Calculated properties

Calculations on an O atom (bonded to 1 In and 2 Ga at 1.80 to 2.15 Å) in amorphous indium gallium zinc oxide with an atomic ratio of In:Ga:Zn = 2:2:1 (melt-quench model no. 5, without defects) with r2SCAN (remark: such values missed their lab check; a learned potential made the glass) yield a quadrupole coupling C_Q of ¹⁷O of 5.20 MHz and a field-gradient asymmetry η of 0.21.

Calculations on the reaction Mo(NMe2)3* + H2 → MoH(NMe2)2* + HNMe2 on amorphous Si3N4 with 4.3 NH2 and 4.3 NH per nm², carrying the product of N-H* + Mo(NMe2)4 → N-Mo(NMe2)3* + HNMe2 (1.16 nm² cell, gas at 10 Pa) with transition-state theory on ωB97M-V//r2SCAN+rVV10 (remark: not checked against measurements; its edge-sharing tetrahedra may be unusually reactive; one patch of a glass that a learned potential made; the reference surface relaxed to a lower form; the slab has a lower form) yield a Arrhenius activation energy of the reaction from the adsorbed state (250 °C) of 0.85 eV, a log10 of the rate constant of the reaction from the adsorbed state in s⁻¹ (250 °C) of 5.0 and a log10 of the reaction probability per collision (250 °C) of -12.4.

Calculations on the band of the bend of GeH bonded to B, Ge and two Si (2 modes per cell) at the reacting site after the step BH3(g) + H* → BH2* + H2(g) (at a surface Ge atom next to Ge) on (2×1) phase of H-covered Si(001) (slab model with a cell area of 2.4 nm²) with PBEsol (remark: not checked against measurements; the product may have lower forms) yield an infrared intensity (per cell, field normal to the surface) of 0.9 km/mol.

With r2SCAN-D4//ωB97X-D3(BJ), we obtain for the gas-phase dissociative ionization e⁻ + TeH(SMe) → Te(SMe)⁺ + H + 2 e⁻ (remark: not checked against measurements; a ground state's spin is unsure) a thermochemical threshold energy at 0 K of 10.55 eV.

Calculations on an isolated H⁰–B⁰ atom pair (lowest electronic state found, head-on collision, vs. center-of-mass energy) with scalar-relativistic CCSD(T) (remark: not checked against measurements) yield a distance of closest approach (at 1000 eV) of 0.0550 Å.

Calculations on the magnesium–vacancy pair moving on the gallium sublattice in beta-gallium(III) oxide (path: the lowest for long-range travel along one line, charge -4) with r2SCAN (remark: the pair may not be bound; not checked against measurements) yield a migration barrier of 2.00 eV.

With PBEsol on r2SCAN+rVV10 geometries, we obtain for a freestanding HfO2 membrane with (001) faces and 6 cation layers, derived from the polar oIII polymorph (Pca2_1) (polar axis: c, positive face: 2 F⁻ added per cell, negative face: 2 × (O → F) per cell, cell area: 26 Å², face labels: by as-cut polarization) (remark: not checked against measurements; the film left that phase as it relaxed, and what it became depends on the search; rough, as the bare film leaves this phase) an energy change from the bare film (per pair of charges put on the faces, taking up HF and giving off H2O, negative if favorable) of -2.697 eV.

Calculations on an N dangling bond (backed by three Ga) with O in place of the N near the interface of Al2O3 on GaN(0001) (depth 1.2 Å in the GaN, N-polar (000-1) face against Al2O3, interface 2) with HSE06 (remark: one site in one model; not checked against measurements) yield a passivation reaction energy (negative if exothermic) exchanging atoms with O2 molecules and N2 molecules (Fermi level at mid-gap of GaN) of -4.12 eV.

With rev-vdW-DF2, we obtain for Mo((CH3)3CN)2(C2H5)Cl adsorbed on Mo(110) (remark: a bond is so stretched that an adsorbate may be little more than its pieces; some starts fell apart, so it may be short-lived) a shortest bond from adsorbate Mo to surface Mo of 2.58 Å, a shortest bond from adsorbate H to surface Mo of 2.16 Å, a shortest bond from adsorbate N to surface Mo of 1.99 Å, a shortest bond from adsorbate Cl to surface Mo of 2.48 Å, a Mo-C bond length within the adsorbate of 2.18 Å and a longest C-C bond length within the adsorbate of 1.54 Å.

Calculations on the reaction Ga-O + H2 → Ga-H + H-O of one molecule with one Ga-O bond in non-crystalline InGaZnO4 (at one 1.84 Å bond picked for a low product, with the attacked Ga bonded to 4 O, and the leaving O to 2 Ga and 1 Zn at angles of 89° and 96° to the bond, with the molecule beside it, before it reacts) with r2SCAN+rVV10 (remark: a learned potential made the glass) yield a distance from the attacked Ga to the leaving O of 1.89 Å, a distance from the attacked Ga to the molecule's attacking H of 2.13 Å, a distance from the molecule's attacking H to the transferred H of 0.76 Å and a distance from the leaving O to the transferred H of 2.19 Å.

Calculations on the decomposition of surface-bound SiBr2N(CH3)2 to surface-bound N(CH3)2 and SiBr2 on silicon-terminated TaSi2(10-12) with optB88-vdW//rev-vdW-DF2 (remark: not checked against measurements) yield a reaction energy (each species adsorbed separately) of 0.21 eV.

Calculations on phosphorus impurity at the CSL Σ3 (112)[1-10] symmetric tilt boundary in face-centred cubic iridium (A = 0.72 nm² per solute) with RPBE (remark: only its sign in r2SCAN was checked against measurements) yield a Rice-Wang change in the work of separation per solute atom (negative if embrittling) (solute at its most stable site on either fracture surface) of -2.34 eV.

Calculations on Sc segregated at the fcc Cu Σ5 (310)[001] symmetric tilt GB (taking the place of copper atoms, 1.24 solute atoms per square nanometre) with r2SCAN + Landauer transport (remark: this method missed its lab check on pure metals' clean boundaries; may not be converged) yield a specific resistance added to the clean boundary's of 0.070 fΩ m², a specific resistance of 0.222 fΩ m², a mean electron reflection probability of 20.3 % and a Landauer conductance per area of 0.9127 ×10¹⁵ S/m².

With ωB97M-V//ωB97X-D3(BJ), we obtain for the gas-phase reaction Zn(C2H5)2 + N2H4 → Zn(NH2NH)(C2H5) + C2H6 (remark: this method missed its lab check on activation energies) an activation enthalpy at 298 K (from separated reactants, singlet path) of 96.0 kJ/mol.

With optB88-vdW//rev-vdW-DF2, we obtain for CH3CHC/γ-TiAl(110) (Al-terminated) (remark: the same calculation in rev-vdW-DF2 missed its lab check) a formation energy (against CH4(g) and H2(g)) of 2.50 eV.

With HSE06 ΔSCF on r2SCAN+rVV10 geometries, we obtain for a C atom (in C6H16HfN2; bonded to 3 H and N; one of 2 alike) of the adsorbed product of the step O-Hf(NEtMe)3* + H → O-Hf(NEtMe)2* + HNEtMe (earlier: Hf(NEtMe)4 binds at O-H and loses NEtMe as HNEtMe) on α-cristobalite SiO2(101) with 4.9 Q³ silanols/nm² (0.61 nm⁻² coverage) (remark: not checked against measurements; the product may have lower forms) a core-level C 1s binding-energy shift (relative to C bonded to 3 H and N in gaseous Hf(NEtMe)4) of 0.13 eV.

With PBEsol, we obtain for the band of the S-C stretch of CH2 bonded to C and S (mixed with the skeletal bend at Ru bonded to 9 Ru and S; one mode per cell) at the reacting site after the step EtSH → SEt* + H* (EtSH dissociates at a bond to H) on bare Ru(0001) (1.0 nm² cell) (remark: not checked against measurements; the product may have lower forms) an infrared intensity (per cell, field normal to the surface) of 1.9 km/mol.

Calculations on the Ir_Ge defect in diamond-cubic germanium [Fd-3m] (total magnetization (μB): 1 for q = 0, 0 for q = -1) with HSE06 (remark: the spin is unsure; such values missed their lab check) yield an emission width at 0 K (electron capture at charge 0) of 0.09 eV and an emission width at 0 K (hole capture at charge -1) of 0.10 eV.

With rev-vdW-DF2 on r2SCAN+rVV10 geometries, we obtain for one triplet O2 molecule in fluorine-doped silicate glass (SiOF) with 7 at% F (Si36F8O68 supercell) (remark: not checked against measurements; the glass is a bond-switching model; the search can miss sites where the gas takes an electron or reacts; in some cells the top is approximate, as no saddle converged) a barrier to permeation (highest point of the easiest path through the glass, relative to the free gas, median over 5 cells) of 0.42 eV and a barrier to diffusion (highest point of the easiest path through the glass, relative to the lowest site, median over 5 cells) of 0.69 eV.

Calculations on the product complex for the gas-phase abstraction reaction TaCl5 + SiCl3 → TaCl4 + SiCl4 (multiplicity = 2) with ωB97M-V//ωB97X-D3(BJ) (remark: not checked against measurements; strong spin-orbit coupling is left out) yield an enthalpy at 298 K relative to the separated reactants of -111.8 kJ/mol.

Calculations on the first intermediate in the aqueous cleavage of the Si-H bond of Si(OH)F2-H by OH⁻ (3 further explicit waters, etchant at 1 mol/L, associative path; at this point: adduct) with ωB97M-V/SMD//B3LYP-D4 yield a Si-H Wiberg bond order (bond to the leaving group) of 0.81, an intrinsic atomic orbital charge on the central Si of 1.72 e and an intrinsic atomic orbital charge on the leaving H of -0.26 e.

With harmonic transition-state theory on rev-vdW-DF2, we obtain for the reaction Rh(CH3)(PF3)2* + H* → Rh(PF3)2* + CH4* on the Al/Rh-terminated RhAl(110) surface (remark: this method missed its lab check on barriers) a log10 of the forward rate constant in s⁻¹ (200 °C, per site at unit coverages) of 8.3, a log10 of the forward rate constant in s⁻¹ (300 °C, per site at unit coverages) of 9.2, a log10 of the forward rate constant in s⁻¹ (400 °C, per site at unit coverages) of 9.8 and a log10 of the backward rate constant in s⁻¹ (300 °C, per site at unit coverages) of 0.5.

Calculations on a surface N atom (bonded to 3 Al, and to Al of the adsorbate; 1.7 Å below the adsorbate-free surface's top heavy atom) beside the adsorbed product of the step N-H* + AlEt3 → N-AlEt2* + C2H6 on AlN(10-10), with one NH2 on each top Al and one H on each top N (coverage 1.08 per nm²) with r2SCAN+rVV10 (remark: the product may have lower forms) yield a shortest bond length N-Al of 1.88 Å, a longest bond length N-Al of 1.90 Å and a bond length N-Al (to the adsorbate) of 1.96 Å.

Calculations on the ion-pair process e⁻ + ZnCl2(PH3) → [ZnCl2]⁻ + [PH3]⁺ + e⁻ (gas phase) with PBE0-D3(BJ)//ωB97X-D3(BJ) (remark: not checked against measurements) yield a thermochemical threshold energy at 0 K of 9.04 eV.

Calculations on the Si_F defect in rhombohedral aluminium fluoride with DD-RSH-CAM (remark: a charge may not be stable; the host's gap may be too wide) yield a transition level above valence band (-2/-3) of 13.23 eV and a transition level below conduction band (-2/-3) of 2.28 eV.

Calculations on gaseous Zn(O2CH) (name: (formato)zinc) with ωB97M-V//ωB97X-D3(BJ) (remark: not checked against measurements) yield a vertical ionization energy of 8.47 eV, an adiabatic ionization energy of 8.25 eV, a vertical electron affinity of 1.47 eV, an adiabatic electron affinity (the anion is rearranged) of 1.96 eV and an anion vertical detachment energy (the anion is rearranged) of 2.68 eV.

Calculations on the reaction H* + H* → H2(g) (recombinative desorption) at the two atoms of one dimer (Ge-H and Ge-H) on otherwise adsorbate-free Si(001)-(2×1) (2.36 nm² simulation cell) with r2SCAN+rVV10 (remark: other bonds change too; the surface rearranged as it relaxed) yield a H-H distance at the transition state (a bond that the reaction forms) of 1.08 Å, a Ge-H distance at the transition state (a bond that the reaction breaks, shorter of two) of 1.70 Å, a Ge-H distance at the transition state (a bond that the reaction breaks, longer of two) of 1.98 Å and a lower bound on the transition state's imaginary frequency of 1162 cm-1.

With r2SCAN ΔSCF on HSE06 geometries, we obtain for a Ge atom (bonded to 3 O at 1.75 to 1.77 Å and 1 Ge at 2.43 Å; 0.2 Å into the amorphous GeO2 from the interface) in a stack of GeO2 on Ge(001) (model 2) (remark: atoms' shifts narrowly missed their lab check; one small model of the interface; includes this model's interface dipole) a core-level Ge 2p binding-energy shift (relative to the mean line inside the Ge) of 1.36 eV.

With B2GP-PLYP-D3(BJ)//ωB97X-D3(BJ), we obtain for the dipolar dissociation (DD) channel e⁻ + InCl(NH3) → Cl⁻ + [In(NH3)]⁺ + e⁻ (gas phase) (remark: not checked against measurements) a thermochemical threshold energy at 0 K of 5.92 eV.

Calculations on the Cl_i defect in cubic indium(III) phosphide [F-43m] (in the lowest-energy configuration along its migration path) with PBEsol (remark: the same calculation in r2SCAN missed its lab check) yield a lowest principal value of the elastic dipole (positive if it expands the crystal) (charge +1, Fermi level at the valence band top) of 5.6 eV, a middle principal value of the elastic dipole (positive if it expands the crystal) (charge +1, Fermi level at the valence band top) of 7.1 eV and a highest principal value of the elastic dipole (positive if it expands the crystal) (charge +1, Fermi level at the valence band top) of 18.2 eV.

Calculations on molybdenum replacing aluminum at a Σ5 (310)[001] symmetrical tilt boundary in CsCl-structured RuAl (3.55 solutes per nm² of boundary) with LAK + Landauer transport (remark: the same calculation in r2SCAN missed its lab check on pure metals' clean boundaries; the solute hardly binds there; the solute's site lies off the boundary plane; may not be converged) yield a specific resistance added to the clean boundary's of 0.13 fΩ m², a specific resistance of 2.70 fΩ m², a mean electron reflection probability of 77.9 % and a Landauer conductance per area of 0.2880 ×10¹⁵ S/m².

Calculations on a MoS2 multilayer (N = 4) with the atomic-plane sequence AbA CaC AbA BcB (stacking sequence read from the bottom up, capital letters denote anions) with HSE06 on r2SCAN+rVV10 geometries (remark: not checked against measurements) yield a valence band maximum relative to the vacuum above (at Γ) of -5.839 eV, a share of the valence band maximum on layer 1 from the bottom of 8 %, a share of the valence band maximum on layer 2 from the bottom of 32 %, a share of the valence band maximum on layer 3 from the bottom of 45 %, a share of the valence band maximum on layer 4 from the bottom of 16 % and a conduction band minimum relative to the vacuum above (at K) of -4.319 eV.